DFT results

According to DFT-PBEsol, monoclinic HfO₂ (space group P21/c) with 25% Zr on the cation sublattice, the dopants stacked plane by plane in adjacent cation planes perpendicular to the c axis of the polar phase (fully relaxed Hf₂₄Zr₈O₆₄ supercell) (remark: not checked against measurements) has an average ion-clamped dielectric constant ε_∞ of 5.04.
According to PBEsol ΔSCF on HSE06 geometries, an O atom (bonded to 2 Si at 1.59 to 1.60 Å with an angle of 167°; 3.0 Å from the defect's centre; 5.9 Å into the amorphous SiO2 from the interface) at interstitial H (charge +1; 5.1 Å into the amorphous SiO2 from the interface) in a stack of SiO₂/Si(111) (remark: atoms' shifts narrowly missed their lab check; one small model of the interface) has a ΔBE(O 1s) vs. the interior mean of defect-free amorphous SiO₂ of 0.79 eV, an initial-state O 1s CLS vs. the mean line of the defect-free a-SiO₂ interior of 0.82 eV and a final-state shift ΔE_FS(O 1s) vs. the mean line inside a-SiO₂ without the defect of -0.03 eV.
According to PBEsol on rescaled r²SCAN geometries, an O interstitial (Oᵢ) in TaC (space group Fm-3m) (energetically favored site, oxygen surrounded by 1 C, supplied by H₂O decomposition giving off H₂) (remark: not checked against measurements) has a dissolution energy neglecting zero-point vibrations of 4.78 eV and a zero-point-corrected dissolution energy (zero-point term from r²SCAN) of 4.60 eV.
At the r²SCAN with semicore states level, an O atom (bonded to 1 Ga and 2 Zn at 1.87 to 1.93 Å) in amorphous InGaZnO4 (cooled at 270 K/ps) (defect-free, quenched sample 8) (remark: such values missed their lab check; a learned potential made the glass) shows a ¹⁷O quadrupole coupling C_Q (eQV_zz/h) of 4.21 MHz.
According to r²SCAN+rVV10, wurtzite GaN with Zr on 6.25% of the cation sites and compensating vacancies on 2.08% of the cation sites (stress-free, one quasi-random Ga44Zr3N48 cell) (remark: not checked against measurements) has an electromechanical coupling coefficient k_t² of 2.4 %.
According to scalar-relativistic CCSD(T), a pair of neutral Na and La atoms in vacuum (lowest state found, referenced to the free atoms) (remark: not checked against measurements) has an energy relative to the separated atoms at R = 1.1 Å of 73.51 eV, an energy relative to the separated atoms at R = 1.2 Å of 52.73 eV, an energy relative to the separated atoms at R = 1.3 Å of 38.42 eV, an energy relative to the separated atoms at R = 1.4 Å of 28.09 eV, an energy relative to the separated atoms at R = 1.5 Å of 20.38 eV and an energy relative to the separated atoms at R = 1.6 Å of 14.53 eV.
According to DD-RSH-CAM, a substitutional Pt impurity at the Si site (Pt_Si) in alpha-quartz SiO₂ (remark: spin-orbit coupling matters here, and is left out; less sure for a partly filled d or f shell; the host's gap may be too wide) has an E(2-/4-) - E_VBM of 9.61 eV and an E_CBM - E(2-/4-) of 1.31 eV.
At the r²SCAN with HSE06 band edges level, a substitutional Ni impurity at the Zr site (Ni_Zr) in m-ZrO₂ (optimal growth conditions for doping, Ni at -1.31 eV and Zr at -9.04 eV on a chemical-potential scale where the pure elements are 0) (remark: not checked against measurements) shows a defect formation energy of the +2 charge state for E_F at the valence band edge of 1.06 eV, a defect formation energy of the +1 charge state for E_F at the valence band edge of 2.31 eV, a defect formation energy of the 0 charge state for E_F at the valence band edge of 2.85 eV, a defect formation energy of the -1 charge state for E_F at the valence band edge of 4.38 eV, a defect formation energy of the -2 charge state for E_F at the valence band edge of 6.26 eV and a defect formation energy of the -3 charge state for E_F at the valence band edge of 11.14 eV.
According to RPBE, the Σ51 (551)[1-10] symmetric tilt grain boundary in rock-salt TiN (remark: not checked against measurements) has a γ_GB of 1.855 J/m².
According to DFT-PBEsol, the band of the Ge-H stretch of GeH bonded to Ge and two Si (one mode per cell) at the reacting site after the step Si-H* + HfCl4 → Si-HfCl3* + HCl on H/Si₀.₅Ge₀.₅(100)-(2×1) with two H per dimer (one on each atom) (1.2 nm² surface cell) (remark: one random arrangement of the alloy; the product may have lower forms) has a mean bond distance of the stretching bonds of 1.546 angstrom.
According to rev-vdW-DF2, N2O adsorbed on Ru(0001) precovered with 1.3 hfac per nm² (1.59 nm² cell, hfac: hexafluoroacetylacetonate) has a net atoms-in-molecules (AIM) charge of the adsorbate of -1.15 e, an adsorption-induced work function change of 0.11 eV and a highest harmonic vibrational frequency of the adsorbate of 844 1/cm.
At the r²SCAN+rVV10 level, tBuNH2 adsorbed on bare Si(100), with buckled dimers (p(2×2)) (molecularly adsorbed at 0.85 per nm²) shows a shortest N-Si bond length between adsorbate and surface of 1.95 angstrom, a largest change in C–N bond distance upon adsorption of 0.054 angstrom and a largest change in N–H bond distance upon adsorption of 0.012 angstrom.
At the r²SCAN+rVV10 level, initially bare NiAl(110), after adsorbing 4.3 I per nm² (0.92 nm² cell) (remark: from a provisional projection) shows an initial mean ICOHP of intact Ni–Al backbonds, surface Ni later bonded to 1 added I of -1.56 eV and a back-bond strength as mean ICOHP after modification, intact Ni–Al bonds of surface Ni bonded to 1 added I of -1.44 eV.
According to optB88-vdW//rev-vdW-DF2, the reaction CuCl* → Cu* + Cl* on Al-terminated θ-CuAl2(001) precovered with 3.4 CH3CH(CH2)CH3 per nm² (supercell area of 1.46 nm²) (remark: the same calculation in rev-vdW-DF2 missed its lab check on clean surfaces' barriers; the surface itself rearranges; the layer rearranges into a higher form than its reference, and a lower one may exist; no saddle, as the path falls straight to the products) has a top of the proposed energy profile, referenced to the adsorbed reactant of 0.18 eV, an E_max(proposed path) − E(separately adsorbed products) of 0.85 eV and a top of the proposed energy profile, with the gas-phase reactant as the zero of energy of -3.12 eV.
According to r²SCAN+rVV10, acetylacetone (enol) adsorbed on amorphous Al2O3 with 7.2 F per nm² (molecularly adsorbed at 0.90 per nm²) (remark: one small patch, and a learned potential made the glass; the surface is metastable, as it has a lower form) has a shortest O-Al bond length between adsorbate and surface of 1.81 angstrom, a closest H···F hydrogen-bonding contact, adsorbate O-H as donor of 1.47 angstrom, a largest change in O–H bond distance upon adsorption of -0.034 angstrom, a largest change in C–O bond distance upon adsorption of 0.024 angstrom and a largest Δr(C–C) upon adsorption of -0.023 angstrom.
According to DFT-PBEsol, SrTiO₃ (perovskite, 4 f.u. cell, 1 La in place of Sr, 1 Al in place of Ti) (0% biaxially strained (110) film, most favorable arrangement found, P1 structure, a ≤ b in the pseudocubic setting, single-domain fixed-strain response at 0 K) (remark: the same calculation in r2SCAN+rVV10 missed its lab check; for one orientation of the dopants; seems to include a switch that may be irreversible; the cell is polar, so this may be a frozen ferroelectric's response; omits the quantum motion that keeps real SrTiO3 non-polar) has an effective out-of-plane k value over ±1 MV/cm of 144, an out-of-plane induced polarization at 1 MV/cm (stiffer sense) of 7.45 μC/cm2 and a dielectric energy storage density under 1 MV/cm perpendicular to the film for the stiffer field sign of 3.37 J/cm³.
According to LAK + Boltzmann transport with a constant mean free path, PtSn4 (space group Ccce) (r2SCAN structure, axes c < a < b) (remark: the same calculation in r2SCAN missed its lab check; a component's sign depends on the scattering that is assumed) has an ordinary R_H at 295 K (H ∥ a, low-field limit, negative if electron-like) of -3.03 ×10⁻¹⁰ m³/C, a normal Hall coefficient at 295 K (low field along b, negative for n-type conduction) of 12.3 ×10⁻¹⁰ m³/C, a low-field ordinary Hall coefficient R_H at 295 K for B ∥ c of 6.73 ×10⁻¹⁰ m³/C and an ordinary Hall effect (OHE) coefficient averaged over orientations at 295 K (weak field, negative for electrons) of 5.33 ×10⁻¹⁰ m³/C.
At the PBE0-D3(BJ) on r²SCAN+rVV10 geometries level, the reaction Si-C + NH3 → Si-NH2 + H-C of one molecule with one Si-C bond in hydrogenated amorphous silicon carbonitride (SiCN:H) with 39% H (modelled as Si36N22C28H54) (at one 1.85 Å bond picked as typical, with the attacked Si bonded to 1 H, 1 N and 2 C, and the leaving C to 1 H and 3 Si at angles of 106°, 110° and 116° to the bond) (remark: not checked against measurements; the glass is a bond-switching model) shows a pre-reaction complex (PRC) formation energy from the free gas molecule and the empty glass host of -0.36 eV.
At the DFT-r2SCAN level, a Mg–O defect pair (Mg_Si–Oᵢ) in β-Si₃N₄ (charge-state-specific ground-state geometry) (remark: the supercell may bias an open shell's anisotropy; not checked against measurements) shows a lowest principal value of the force dipole tensor at defect charge q = -1, Fermi level at the top of the valence band (positive when it dilates the crystal) of 15.3 eV, a P_2 (principal elastic dipole components ordered P_1 ≤ P_2 ≤ P_3, positive = expansive), q = -1, E_F = E_VBM of 19.1 eV and a maximum principal elastic dipole, charge -1, E_F − E_VBM = 0 (positive for expansion) of 23.2 eV.
According to r²SCAN+rVV10, the etch step *MoO2F + *F → MoO2F2(g) (the Mo is an adatom, and takes F from the terrace) on Mo(110) whose terrace holds 0.9 F atoms per nm² (1.12 nm² supercell) has a ZPE(TS) − ZPE(IS) of 0.00 eV and a zero-point correction to the reaction energy to the separated products of 0.03 eV.
At the r²SCAN on HSE06 geometries level, a N–N defect pair (N_O–N_O) in monoclinic HfO₂ (charge +2, spin 1, on the O site with 3 Hf at a mean 2.08 Å and the O site with 3 Hf at a mean 2.08 Å, about C1 symmetry, nucleus: O with 3 Hf at 2.06 to 2.11 Å, 2.66 Å from the atom with the most spin, mean of 2 alike) shows a quadrupolar coupling constant χ of oxygen-17 of -0.73 MHz and a net unpaired spin inside the atomic Voronoi polyhedron of 0.027 electrons.
According to LAK on r²SCAN geometries, an H atom (neighbours Ga at 1.80 Å (which has 4 O), In at 2.04 Å (5 O), In at 2.25 Å (4 O); nearest O at 2.38 and 2.40 Å) at an O vacancy holding one H (charge +1; as H on metal; the missing O was bonded to 2 In and 1 Ga; nearest metals Ga at 1.8 Å, In at 2.1 Å, In at 2.2 Å, Ga at 3.1 Å and Ga at 3.2 Å) in amorphous multicomponent oxide with In, Ga and Zn cations in a mole ratio of 1:3:2 (remark: such values missed their lab check, which had only other elements; a learned potential made the glass) has a C_Q (e²qQ/h) of ²H of -0.033 MHz and an EFG asymmetry parameter η of 0.49.
According to ωB97M-V//r²SCAN+rVV10, acetic acid adsorbed on amorphous MoO3 with 4.1 OH per nm² (a model of molybdenum's native oxide) (1.46 nm² cell) (remark: not checked against measurements; one patch of a glass that a learned potential made) has an E_ads of the molecule (negative = bound) of -1.00 eV.
At the ωB97X-D3(BJ) level, the product complex of the gas-phase ligand exchange NbF5 + Al(N(CH3)2)3 → Nb(N(CH3)2)F4 + Al(N(CH3)2)2F (singlet state) shows a S − S(separated reactants) at 298 K and 1 bar of -200.7 J/(mol K), a niobium–nitrogen interatomic distance for the additional bond joining the reactants of 2.20 angstrom, an order of the additional niobium-nitrogen bond between the two reacting species from Mayer analysis of 0.60 and a Hirshfeld charge of the first reactant fragment of -0.19 e.